When SeMoO6 [Cmmm] is calculated with r2SCAN, the cell volume per atom is 13.1 Å³ per atom.
We ran r2SCAN on PbAl2SrO6 [P4/mmm] and found that its cell volume per atom is 10.7 Å³ per atom.